First-principles data

With DSH, we obtain for KSeO4 (P-1, #2) (+0.75% uniaxial strain along [100]) (remark: doubtful: the step to a band edge, which was taken from another method's bands, may not hold here) a calculated smallest direct gap of 9.030 eV.

With DFT-HSE06, we obtain for the sodium barium cobalt hydride NaBaCoH6 (F-43m, #216) a calculated smallest direct gap of 4.428 eV.